DFT results

- neutral K atom interacting with a neutral I atom in vacuum, lowest state identified, atoms colliding head-on, vs. initial relative kinetic energy: scalar-relativistic r2SCAN (remark: not checked against measurements) internuclear separation at closest approach for E = 1 eV 2.149 Å, internuclear separation at closest approach for E = 3 eV 2.045 Å, internuclear separation at closest approach for E = 10 eV 1.817 Å, internuclear separation at closest approach for E = 30 eV 1.511 Å, internuclear separation at closest approach for E = 100 eV 1.170 Å, internuclear separation at closest approach for E = 300 eV 0.869 Å
- 180° domain wall on (010) in polar orthorhombic (Pca21) Hf0.5Zr0.5O2, with the tetragonal pattern reversed and the polar layers shifted by half a cell, cations ordered in planes that alternate along c, at +1% biaxial strain across the polar axis: r²SCAN (remark: not checked against measurements) σ_DW 280.3 mJ/m², barrier to translate the whole wall by one step with each O remaining in its original cation tetrahedron 545.1 mJ/m², difference in polarization between the two sides of the wall, O staying in its cation tetrahedron 95.7 μC cm⁻²